formula & space group & case & measured & theory & result \\
\hline
CdSbAs & Pna2$_1$ & temperature: 300 & - & Boltzmann equation in PET-MAD, on a structure that the potential relaxed and DFT didn't & κ$_C$/(κ$_P$ + κ$_C$) at room temperature (phonon BTE, ML potential) 2.46 %; four-phonon scattering fraction for heat-carrying phonons at room temperature (BTE, MLIP) 12.9 %; phonon MFP at 50% of cumulative κ$_L$ at room temperature from the Boltzmann transport equation with an MLIP 116.2 nm; κ$_L$ along a at room temperature (MLIP, BTE) 2.44 W m-1 K-1; κ$_L$ along b at room temperature (BTE, MLIP) 2.39 W m-1 K-1; lattice thermal conductivity along [001] at room temperature obtained by solving the BTE with MLIP force constants 2.79 W m-1 K-1 \\
SnSbAs & P4/nmm & - & - & r2SCAN & D$_{calc}$ 6.76 g cm⁻³; decomposition energy ΔE$_d$ (compound minus competing phases) 93 meV/atom; cohesion energy 2.85 eV/atom; total density of states (TDOS) at E$_F$ 0.35 per eV per atom \\
Sr$_2$Pr$_3$As$_4$Br & P6$_3$/mmc & temperature: 300 & - & r2SCAN+rVV10 & four-phonon (4ph) share of scattering among the phonons responsible for heat transport at room temperature from the Peierls–Boltzmann equation in r2SCAN 18.0 %; mean free path above which phonons carry half of the heat at room temperature (Boltzmann transport, r²SCAN) 18.2 nm \\
Bi2SiO5 & Cmc21 & (310) surface & - & r2SCAN & ionisation energy 6.10 eV \\
ThZr2Pd & Cmcm & - & - & r2SCAN & magnetization M 0.00 μB per atom \\
silver indium telluride & I-42d & - & - & strained cells' levels (r2SCAN, without spin-orbit coupling) & DP constant for holes 2.8 eV \\
Ag$_2$GeS$_3$ & Cmc2$_1$ & - & - & r2SCAN & shear modulus G 14 GPa; modulus of elasticity 40 GPa \\
NaFe$_2$Rh$_3$O$_8$ & P4$_3$32 & - & - & r2SCAN+U & magnetization M 0.00 μB per atom \\
KNaAl$_2$Te$_4$ & P4/mcc & - & - & r2SCAN & atomic volume 31.0 Å^3/atom \\
silicon carbide & Pbca & (100) facet & SiC (hexagonal, P63mc): mean surface energy = 3 J/m² & r2SCAN & surface energy γ 2.57 J m⁻² \\
MgTeS$_3$ & P6$_3$ & - & - & r2SCAN+rVV10, for one domain at 0 K & absolute c-axis piezoelectric strain coefficient d$_{33}$ 16.6 pC/N \\
SrCa$_3$Si$_8$ & P-3m1 & - & - & r2SCAN & atomic volume 21.9 Å^3/atom \\
Li2CuTaTe4 & P-42m, tetragonal & - & - & r2SCAN & atomic volume 32.5 Å^3/atom \\
CaYPS & R3m & - & - & HSE06 & calculated minimum direct band gap 1.94 eV \\
TiB$_4$ & Immm & wavelength: 350, thickness: 10 & - & PBEsol & lowest plasma energy E$_p$ over electric-field directions 3.67 eV; intermediate-to-maximum principal plasma frequency ratio 0.97; reflectance at 350 nm 38 %; plasmonic figure of merit −ε′/ε″ at 350 nm 0.00; lightness L* 76; CIE a* 0.00 \\
beryllium silicon nitride & P-4m2 & temperature: 300, mass of: Si, mass: 9.0 & - & Boltzmann equation in the hybrid HSE06, with Si's mass set to 9 & average lattice thermal conductivity at room temperature from the Boltzmann transport equation (HSE06, mass of one element changed) 466.71 W m-1 K-1; κ$_L$ along the highest-κ$_L$ direction with one element's mass modified (BTE, HSE06, 300 K) 523.07 W m-1 K-1; phonon thermal conductivity κ$_{ph}$ in the lowest-κ direction at room temperature, from the Boltzmann equation with the HSE06 hybrid functional and a modified mass for one element 353.98 W m-1 K-1; κ$_{ph}$ along the most conductive direction divided by κ$_{ph}$ along the least conductive at room temperature (Peierls–Boltzmann equation, HSE06, one element's mass artificially changed) 1.48; mean lattice thermal conductivity κ$_l$ at room temperature from HSE06 Boltzmann transport, with all elements monoisotopic and one assigned a different mass 479.71 W m-1 K-1; phonon ⟨Γ/ω⟩ at room temperature (HSE06, BTE, modified mass for one element) 0.11 % \\